Relaxed structures from a DFT study of an ordered monolayer of the sulfonic acid C12H26O3S (R-SO3H → RSO3* + H*, R = dodecyl, H* on a surface anion) on bare GaN(10-10)

They can include metastable forms, forms that only their symmetry keeps from distorting, and reference structures, such as a clean host or a free molecule. Many lattices were held, and may come from another functional. Learned potentials proposed many of the starting structures, and made any amorphous part.

A slab (24 C, 40 Ga, 52 H, 40 N, 6 O and 2 S atoms), relaxed in rev-vdW-DF2 with the first 40 atoms held:
164
Lattice="-13.6372 -1.5158 0 -0.3234 -6.0632 0 0 0 48" pbc="T T F"
N -5.444 -6.62 1
N -13.497 -5.104 1
N -2.652 -5.104 1
N -10.705 -3.588 1
N -7.912 -2.072 1
Ga -12.642 -6.679 1.248
Ga -9.85 -5.163 1.248
Ga -7.057 -3.647 1.248
Ga -4.265 -2.131 1.248
Ga -1.473 -0.616 1.248
Ga -4.343 -5.317 1.797
Ga -12.396 -3.802 1.797
Ga -1.551 -3.802 1.797
Ga -9.604 -2.286 1.797
Ga -6.812 -0.77 1.797
N -10.855 -6.64 1.881
N -8.063 -5.125 1.881
N -5.271 -3.609 1.881
N -13.324 -2.093 1.881
N -2.479 -2.093 1.881
N -4.051 -5.856 3.729
N -12.104 -4.341 3.729
N -1.259 -4.341 3.729
N -9.312 -2.825 3.729
N -6.519 -1.309 3.729
Ga -11.179 -6.043 3.779
Ga -0.334 -6.043 3.779
Ga -8.387 -4.527 3.779
Ga -5.595 -3.012 3.779
Ga -2.803 -1.496 3.779
N -12.261 -7.38 4.649
Ga -5.745 -6.065 4.622
N -9.469 -5.864 4.649
Ga -2.953 -4.549 4.622
N -6.677 -4.348 4.649
Ga -11.006 -3.033 4.622
Ga -0.161 -3.033 4.622
N -3.885 -2.832 4.649
Ga -8.214 -1.517 4.622
N -1.093 -1.316 4.649
Ga -12.568 -6.816 6.521
N -5.44 -6.622 6.489
Ga -9.775 -5.305 6.52
N -13.509 -5.103 6.498
N -2.648 -5.094 6.499
Ga -6.984 -3.779 6.514
N -10.707 -3.588 6.489
Ga -4.182 -2.278 6.518
N -7.917 -2.065 6.505
Ga -1.399 -0.752 6.514
Ga -7.136 -6.804 7.395
N -10.868 -6.611 7.427
Ga -4.348 -5.297 7.401
N -8.065 -5.092 7.443
Ga -12.413 -3.781 7.406
Ga -1.558 -3.787 7.446
N -5.292 -3.585 7.44
Ga -9.637 -2.26 7.401
N -13.352 -2.065 7.433
N -2.483 -2.071 7.438
N -4.04 -5.874 9.245
N -12.092 -4.339 9.245
Ga -13.908 -7.551 9.32
Ga -8.429 -4.564 9.323
Ga -5.519 -3.016 9.323
N -9.32 -2.85 9.306
Ga -2.828 -1.553 9.314
N -6.495 -1.325 9.306
Ga -11.178 -6.065 9.353
N -1.26 -4.35 9.365
Ga -8.298 -1.38 9.927
Ga -5.727 -6.039 10.118
Ga -3.028 -4.484 10.149
Ga -11.092 -2.927 10.116
N -12.271 -7.344 10.204
N -9.472 -5.863 10.201
Ga -13.758 -4.529 10.158
N -6.676 -4.353 10.163
N -3.882 -2.828 10.237
N -1.083 -1.336 10.158
H -1.233 -1.036 11.132
H -6.8 -4.116 11.157
O -10.953 -3.667 11.935
O -5.395 -6.23 12.017
O -3.014 -5.5 11.951
O -13.271 -4.59 12.065
H -11.281 -6.438 12.316
H -3.208 -2.115 12.537
S -4.146 -5.956 12.843
S -11.992 -4.287 12.828
C -11.323 -5.873 13.264
H -9.28 -5.174 13.292
H -8.835 -1.583 13.31
C -3.388 -1.512 13.447
H -12.079 -6.343 13.915
C -9.966 -5.738 13.948
O -4.431 -5.052 13.924
H -1.622 -3.542 13.937
H -4.329 -1.877 13.895
O -12.252 -3.485 13.995
H -1.331 -1.089 14.034
C -9.046 -1.048 14.259
H -6.851 -2.834 14.549
C -2.244 -1.545 14.457
H -7.337 -6.406 14.578
C -1.962 -3.003 14.843
H -9.794 -1.666 14.792
H -10.078 -5.162 14.884
H -13.856 -6.537 15.079
H -2.904 -3.494 15.146
C -7.776 -0.951 15.104
H -2.522 -0.953 15.347
C -7.2 -2.318 15.467
H -13.68 -4.041 15.711
H -5.23 -4.173 15.92
C -0.911 -3.163 15.941
H -8.011 -2.953 15.877
H -8.337 -6.465 16.036
C -0.441 -4.612 16.086
H -11.842 -2.063 16.057
H -5.226 -1.651 16.088
H -1.262 -5.241 16.478
C -6.06 -2.266 16.484
H -12.029 -5.644 16.569
C -5.553 -3.661 16.843
H -1.319 -2.806 16.907
C -12.841 -6.283 16.97
H -10.08 -3.676 17.032
H -3.531 -5.5 17.088
C -12.027 -1.665 17.073
H -6.398 -4.26 17.237
H -6.407 -1.741 17.397
H -3.588 -3.031 17.499
H -12.831 -2.296 17.497
H -9.949 -1.212 17.488
C -4.407 -3.687 17.852
C -10.765 -1.824 17.92
H -13.058 -5.89 17.983
C -10.303 -3.276 18.043
H -8.363 -5.294 18.056
C -3.868 -5.101 18.066
H -1.509 -0.886 18.179
H -4.694 -5.764 18.39
H -11.138 -3.891 18.431
H -8.243 -2.845 18.566
H -1.91 -4.502 18.773
H -4.741 -3.26 18.818
C -9.082 -3.461 18.945
H -10.948 -1.414 18.933
C -2.72 -5.198 19.07
C -8.631 -4.918 19.062
C -1.829 -0.55 19.184
H -9.485 -5.535 19.396
H -2.637 -1.242 19.49
H -6.587 -4.505 19.706
H -13.471 -1.501 19.859
C -7.453 -5.112 20.015
H -9.314 -3.07 19.954
H -7.128 -6.164 20.053
H -3.066 -4.856 20.064
H -0.251 -1.685 20.189
C -0.655 -0.66 20.155
H -7.724 -4.807 21.04
H -0.959 -0.385 21.178

A slab (24 C, 40 Ga, 52 H, 40 N, 6 O and 2 S atoms), relaxed in rev-vdW-DF2 with the first 40 atoms held:
164
Lattice="-13.6372 -1.5158 0 -0.3234 -6.0632 0 0 0 48" pbc="T T F"
N -5.444 -6.62 1
N -13.497 -5.104 1
N -2.652 -5.104 1
N -10.705 -3.588 1
N -7.912 -2.072 1
Ga -12.642 -6.679 1.248
Ga -9.85 -5.163 1.248
Ga -7.057 -3.647 1.248
Ga -4.265 -2.131 1.248
Ga -1.473 -0.616 1.248
Ga -4.343 -5.317 1.797
Ga -12.396 -3.802 1.797
Ga -1.551 -3.802 1.797
Ga -9.604 -2.286 1.797
Ga -6.812 -0.77 1.797
N -10.855 -6.64 1.881
N -8.063 -5.125 1.881
N -5.271 -3.609 1.881
N -13.324 -2.093 1.881
N -2.479 -2.093 1.881
N -4.051 -5.856 3.729
N -12.104 -4.341 3.729
N -1.259 -4.341 3.729
N -9.312 -2.825 3.729
N -6.519 -1.309 3.729
Ga -11.179 -6.043 3.779
Ga -0.334 -6.043 3.779
Ga -8.387 -4.527 3.779
Ga -5.595 -3.012 3.779
Ga -2.803 -1.496 3.779
N -12.261 -7.38 4.649
Ga -5.745 -6.065 4.622
N -9.469 -5.864 4.649
Ga -2.953 -4.549 4.622
N -6.677 -4.348 4.649
Ga -11.006 -3.033 4.622
Ga -0.161 -3.033 4.622
N -3.885 -2.832 4.649
Ga -8.214 -1.517 4.622
N -1.093 -1.316 4.649
Ga -12.568 -6.82 6.515
N -5.441 -6.611 6.509
Ga -9.782 -5.297 6.509
N -13.489 -5.098 6.498
N -2.65 -5.097 6.491
Ga -6.971 -3.793 6.52
N -10.716 -3.584 6.499
Ga -4.189 -2.272 6.523
N -7.916 -2.078 6.489
Ga -1.397 -0.751 6.514
N -10.871 -6.602 7.44
Ga -4.343 -5.276 7.414
N -8.082 -5.117 7.42
Ga -12.405 -3.787 7.441
Ga -1.559 -3.774 7.403
N -5.287 -3.574 7.449
Ga -9.625 -2.257 7.394
N -13.338 -2.077 7.435
N -2.486 -2.057 7.432
Ga -6.826 -0.768 7.401
N -1.247 -4.355 9.244
N -9.314 -2.833 9.239
Ga -13.91 -7.556 9.306
Ga -11.229 -6.095 9.328
N -4.022 -5.862 9.319
Ga -8.347 -4.516 9.273
Ga -2.845 -1.55 9.317
N -6.521 -1.338 9.316
N -12.098 -4.35 9.362
Ga -5.546 -3.044 9.403
Ga -5.811 -5.933 9.954
N -9.463 -5.864 10.126
Ga -2.972 -4.443 10.139
Ga -0.206 -3.031 10.144
Ga -11.027 -2.934 10.148
Ga -8.254 -1.507 10.107
N -1.085 -1.321 10.137
N -12.27 -7.379 10.242
N -6.698 -4.348 10.196
N -3.874 -2.821 10.237
H -9.612 -5.587 11.106
H -1.257 -1.039 11.112
O -2.239 -5.106 11.908
O -10.192 -3.556 11.949
O -8.415 -1.824 12.025
O -0.449 -3.385 12.06
H -7.517 -4.372 12.258
H -13.305 -7.472 12.518
S -1.317 -4.356 12.844
S -9.18 -2.86 12.83
C -7.902 -4.026 13.238
C -13.773 -7.062 13.434
H -6.774 -6.513 13.372
H -7.122 -3.372 13.666
H -9.083 -5.767 13.827
H -12.489 -3.515 13.817
H -13.012 -6.435 13.93
O -2.007 -3.706 13.924
H -1.166 -1.127 13.926
O -9.75 -2.273 14.013
C -8.241 -5.158 14.199
C -6.984 -6.029 14.346
C -0.345 -0.551 14.386
H -5.324 -2.38 14.481
H -6.113 -5.377 14.556
C -12.806 -2.986 14.736
H -11.942 -2.363 15.025
H -11.56 -5.374 15.077
H -8.544 -4.747 15.178
H -1.072 -6.132 15.294
H -7.647 -1.661 15.271
C -6.747 -1.038 15.43
C -5.496 -1.918 15.475
H -4.183 -4.389 15.594
H -0.305 -3.108 15.61
H -4.605 -1.284 15.655
C -13.055 -4.007 15.843
C -11.825 -4.894 16.042
H -10.184 -1.227 16.213
H -10.957 -4.254 16.29
H -7.214 -6.616 16.415
H -6.466 -3.634 16.374
C -5.564 -3.011 16.541
C -4.326 -3.908 16.581
H -3.424 -3.283 16.731
H -2.731 -0.338 16.747
H -13.283 -3.479 16.787
H -12.844 -6.62 16.877
C -11.969 -5.98 17.108
C -10.71 -6.843 17.203
H -9.083 -3.222 17.229
H -9.842 -6.19 17.42
H -5.301 -5.596 17.524
H -5.711 -2.541 17.534
C -3.169 -5.889 17.723
C -4.394 -4.977 17.672
H -2.256 -5.275 17.853
H -1.649 -2.331 17.883
H -12.185 -5.512 18.09
H -11.335 -2.526 18.071
H -7.831 -5.171 18.22
C -9.187 -2.763 18.233
C -10.444 -1.892 18.25
H -8.296 -2.119 18.359
H -4.525 -4.486 18.657
H -3.846 -1.465 18.722
C -2.917 -0.871 18.837
C -1.717 -1.817 18.859
H -0.789 -1.222 18.955
C -7.908 -4.726 19.23
H -10.063 -4.502 19.183
H -7.019 -4.078 19.34
C -9.167 -3.861 19.296
H -10.58 -1.453 19.257
H -3.002 -0.359 19.816
H -2.686 -3.477 19.892
H -0.908 -3.531 19.951
C -1.778 -2.856 19.978
H -8.737 -6.506 20.183
H -6.957 -6.445 20.193
C -7.87 -5.833 20.282
H -9.245 -3.402 20.301
H -1.799 -2.373 20.969
H -7.893 -5.411 21.301
